rev-vdW-DF2//r2SCAN+rVV10 predicts that the reaction Y* + 3 F* + 2 CO(g) → Y vacancy + YF3(CO)2(g) at a top Y atom (originally bonded to 3 O and 3 F) on fluorinated bixbyite Y2O3(111), with 3.1 F per nm² (1.94 nm² cell) (remark: not checked against measurements) has a net reaction energy per atom removed of 6.91 eV.

RPBE//r2SCAN+rVV10 predicts that the reaction Al* + 3 F* + 2 PEt3(g) → Al vacancy + AlF3(PEt3)2(g) at a top Al atom (originally bonded to 5 F) on α-AlF3(01-12) at its fivefold site (1.92 nm² cell) (remark: not checked against measurements) has a net reaction energy per atom removed of 1.69 eV.

HSE06-D3(BJ)//r2SCAN+rVV10 predicts that the etch reaction HfF4(s) + 3 Htfac(g) → HfF(tfac)3(g) + 3 HF(g) (tfac = trifluoroacetylacetonate) of HfF₄(s) (space group C2/c) (remark: only r2SCAN+rVV10 has a lab check's verdict) has a net reaction energy per atom removed of 2.01 eV.

ωB97M-V//r2SCAN+rVV10 predicts that the reaction Sn* + 4 F* + 2 CO(g) → Sn vacancy + SnF4(CO)2(g) at a top Sn atom (originally bonded to 5 O and 1 F) on fluorinated rutile SnO2(110), with 9.3 F per nm² (1.29 nm² cell) (remark: not checked against measurements; sensitive to the slab's thickness) has a net reaction energy per atom removed of 5.52 eV.

rev-vdW-DF2//r2SCAN+rVV10 gives the reaction Ga* + 3 HCl(g) + 2 N2H4(g) → Ga vacancy holding 3 H + GaCl3(N2H4)2(g) at a top Ga atom (originally bonded to 3 O) on bare β-Ga2O3(010) (1.37 nm² cell) (remark: not checked against measurements; the surface is metastable, as it has a lower form) a net reaction energy per atom removed of -5.94 eV.

r2SCAN+rVV10 gives the reaction Sn* + 4 F* + 4 Htfac(g) → Sn vacancy + Sn(tfac)4(g) + 4 HF(g) (tfac = trifluoroacetylacetonate) at a top Sn atom (originally bonded to 6 F) on (001) surface of SnF₄ (1.65 nm² cell) (remark: this method missed its lab check on which materials etch) a net reaction energy per atom removed of 4.42 eV.

HSE06-D3(BJ)//r2SCAN+rVV10 predicts that the reaction Al* + 3 F* + NMe3(g) → Al vacancy + AlF3(NMe3)(g) at a top Al atom (originally bonded to 3 F and 3 O) on F-terminated α-Al₂O₃(0001) (10.2 F/nm²) (in a rebuilt form of the surface, 1.37 nm² cell) (remark: not checked against measurements; the surface has many rebuilt forms, and lower ones may exist) has a net reaction energy per atom removed of 2.56 eV.

r2SCAN+rVV10 predicts that the etch reaction HfF4(s) + 4 CH3SH(g) → Hf(SCH3)4(g) + 4 HF(g) of HfF₄(s) (space group C2/c) has a net reaction energy per atom removed of 6.35 eV.